At the TASK on r²SCAN geometries level, R-3c α-Ga₂O₃ with 1.56% W_Ga (W concentration 6.5×10²⁰ cm⁻³) (periodically doped with neutral impurities, r2SCAN cell parameters from before doping, excluding SOC) (remark: not checked against measurements) shows a percentage contribution of tungsten to the conduction band minimum (CBM) of 0.3 % and a spin splitting at the bottom of the conduction band (E_minority − E_majority) of 0.027 eV.
At the LAK on r²SCAN geometries level, rutile GeO₂ (P42/mnm) containing 1.5×10²¹ cm⁻³ substitutional W on Ge sites (4.17% site fraction) (neutral dopants in periodic images, cell of undoped host at r2SCAN, D2h, no SOC) (remark: not checked against measurements; another form is close in energy, and other methods may prefer it) shows a percentage contribution of tungsten to the conduction band minimum (CBM) of 0.7 % and a spin splitting at the bottom of the conduction band (E_minority − E_majority) of 0.022 eV.